Calculated properties

PBEsol gives Ru$_3$Zn$_2$Si (Cmmm, no. 65) (lattice fixed to that of Ru$_3$Al$_2$Si) (remark: without LO-TO splitting) a top optical phonon of 390 cm⁻¹.
HSE06 gives Sr$_2$ZnSi (Amm2, no. 38) (remark: without LO-TO splitting) a top optical phonon of 247 cm⁻¹.
r²SCAN+D3(BJ) gives AgCd$_2$AlSe$_4$ (I$\bar{4}$2m, no. 121) an energy of formation of -0.72 eV per atom.
r²SCAN predicts that zinc blende CdSe (-3% biaxial strain in (110), no Poisson relaxation) has a lowest optical phonon at the zone centre (negative if imaginary) of 179.6 cm⁻¹.
r²SCAN gives BaAg$_2$Si$_2$ (I4/mmm, no. 139) (biaxially strained by -1% in the (110) plane) a lattice constant a of 4.569 Å, a lattice constant c of 10.31 Å, a density of 6.312 g/cm³, a mean distance to the nearest neighbour of 2.696 Å, a shortest distance from Si to its first shell of neighbours of 2.354 Å and a longest distance from Si to its first shell of neighbours of 2.680 Å.
PBEsol gives ZrZn (P4/mmm, no. 123) (remark: doubtful) a mean Fermi velocity of 3.003 10⁵ m/s, a Drude plasma energy (mean over directions) of 1.957 eV and a resistivity times mean free path, ρλ (mean over directions) of 52.25 10⁻¹⁶ Ω m².
HSE06 predicts that BeCu2GeSe2S2 (C2) has a calculated band gap of 1.23 eV.
rVV10 predicts that Nb$_3$ZrS$_5$Te$_3$ (P3m1, no. 156) has an elastic constant C33 of 50.81 GPa, an elastic constant C44 of 13.43 GPa and a Poisson's ratio (Hill average) of 0.258.
SevenNet-l3i5 (machine-learned potential) gives Ba$_4$Zr$_3$PbO$_{12}$ (Im$\bar{3}$m, no. 229) (remark: without LO-TO splitting) a top optical phonon of 735 cm⁻¹.
r²SCAN predicts that Ti$_2$PtAl$_5$ (Cmmm, no. 65) has an electron-phonon coupling constant λ of 0.191 and an electrons' mean free path at 300 K of 12.64 nm.
MACE-MPA-0 (machine-learned potential) gives AlNbO$_4$ (F$\bar{4}$3m, no. 216) a longitudinal speed of sound in a polycrystal of 7.067 km/s, a transverse speed of sound in a polycrystal of 2.879 km/s and an elastic Debye temperature of 334.6 K.
LDA gives InGa$_3$Al$_4$Sb$_8$ (R3m, no. 160) an energy of formation of -0.16 eV per atom.
HSE06 gives Mg$_2$BiSbO$_6$ (R$\bar{3}$, no. 148) a lowest optical phonon at the zone centre (negative if imaginary) of 102.7 cm⁻¹.
PBE0-1/3 gives Mg$_2$CdZnO$_4$ (I$\bar{4}$2m, no. 121) (+2.4% biaxial strain in (001), no Poisson relaxation) a calculated smallest direct gap of 4.312 eV.
WC predicts that MnSn$_2$ (P4/mmm, no. 123) (remark: not the ground state) has a net moment of 1.15 μB per atom.
r²SCAN gives HfPdCu (I4mm, no. 107) a lattice constant a of 3.379 Å, a lattice constant c of 8.358 Å, a density of 12.13 g/cm³ and a mean distance to the nearest neighbour of 2.764 Å.
r²SCAN gives Cs$_2$AcLaSe$_4$ (P2/m, no. 10) a highest zone-centre vibration of the computed cell of 151.0 cm⁻¹.
PBEsol predicts that Be$_3$Cd$_3$SeTe$_5$ (P3m1, no. 156) has a mean electron mass of 0.18 electron masses.
HSE06 gives full-Heusler MnRh$_2$Sb (Fm$\bar{3}$m, no. 225) a density of states within about 0.2 eV of the Fermi level of 0.194 states/eV per atom, a spin polarisation near the Fermi level of 79.23 % and a largest spin moment on one atom of 4.339 μB.
PET-MAD-S 1.6 (machine-learned potential) gives CsRb2LiF4 (Imm2) a bulk modulus of 30 GPa.
LDA predicts that CsY$_2$TlSe$_4$ (P$\bar{6}$m2, no. 187) has a lowest optical phonon at the zone centre (negative if imaginary) of 40.75 cm⁻¹.
rev-vdW-DF2 predicts that La$_2$YSc (Pmmm, no. 47) has a density of states within about 0.2 eV of the Fermi level of 1.201 states/eV per atom and a mean Fermi velocity of 3.006 10⁵ m/s.
PBEsol gives CdHgSeTe (R3m) (+3% biaxial strain in the (0001) plane) (remark: without LO-TO splitting) a top optical phonon of 164 cm⁻¹.
PET-OMAD-S (machine-learned potential) predicts that Zn$_2$GeSiSb$_3$P (P1, no. 1) (remark: without LO-TO splitting) has a top optical phonon of 416 cm⁻¹.
HSE06 gives MgHf$_2$N (C2/m, no. 12) a calculated band gap of 0.00 eV.
PBEsol gives YAlO$_2$S (P4mm, no. 99) an energy of formation of -2.86 eV per atom.
PBEsol gives TaIrCoAl (P4mm, no. 99) a resistivity at 300 K of 15.8 μΩ cm.
r²SCAN gives LiO$_8$ (Cm, no. 8) (+1.5% shear deformation between [010] and [100]) a lowest optical phonon at the zone centre (negative if imaginary) of 35.40 cm⁻¹.
DSH gives RbKAuAs (P2$_1$/m, no. 11) (biaxially strained by -2.25% in the (010) plane) a calculated band gap of 2.03 eV.
r²SCAN gives Sr$_5$MgO$_6$ (C2/m, no. 12) a lowest optical phonon at the zone centre (negative if imaginary) of -89.59 cm⁻¹, a mean electronic relative permittivity of 3.532 and a long-wavelength refractive index (mean over directions) of 1.879.
optB88-vdW gives SnBrI$_3$ (P2$_1$, no. 4) (at 1 GPa) a calculated smallest direct gap of 1.223 eV.
PBEsol predicts that MoPdNi4 (F-43m) has a density of states within about 0.2 eV of the Fermi level of 0.911 states/eV per atom, a shear modulus (Hill average) of 118.0 GPa, a Young's modulus (Hill average) of 306.5 GPa, an elastic constant C11 of 389.4 GPa, an elastic constant C12 of 184.9 GPa and an elastic constant C44 of 129.9 GPa.